HSE06 hybrid DFT gives an O vacancy with added NH near the interface of amorphous Al2O3 on amorphous InGaZnO4 (0.7 Å into the amorphous InGaZnO4 from interface 2) (remark: one site in one model; shallow levels aren't counted; the passivant doesn't stay bonded at the defect; includes a wider rearrangement of the stack; a more oxidized form may be more stable; a charge that is stable in HSE06 wasn't tried in r2SCAN) a q(E_F = E_VBM), a-InGaZnO₄ of 6 e.
TASK gives O_i point defect near the interface of a-SiO₂ on a-InGaZnO₄ (1.8 Å from interface 1 in a-SiO₂, bonded to 2 Si for q = +2 and to 2 Si for q = -2) (remark: one site in one model; shallow levels aren't counted; includes a wider rearrangement of the stack; the defect moves or rebonds away from this site; its depth differs with its charge) a q(E_F = E_VBM), a-InGaZnO₄ of 2 e and an equilibrium defect charge in the n-type limit, E_F = E_C of amorphous InGaZnO₄ of -2 e.